Computed values

## clean, unfunctionalized surface of amorphous HfO2, reaction Ru(tmm)(CO)3 → Ru(tmm)(CO)2* + CO (Ru(tmm)(CO)3 = tricarbonyl(trimethylenemethane)ruthenium) at a full inhibitor layer of (dimethylamino)trimethylsilane (bound by SiMe3(NMe2) → SiC3H9* + C2H6N*; 0.8 per nm²), 10 Pa gas pressure, 1.19 nm² cell
transition-state theory on rev-vdW-DF2//r2SCAN+rVV10 results
remark: not checked against measurements; one patch of a glass that a learned potential made; with estimated vibrations
Arrhenius E_a of the reaction from the adsorbed state at 250 °C: 1.76 eV
decadic logarithm of the rate coefficient in s⁻¹ for reaction out of the adsorbed state at 250 °C: -3.9
log k_b (base 10, backward reaction, s⁻¹) at 250 °C: 8.6
log10 of the fraction of impinging molecules that react at 250 °C: -13.9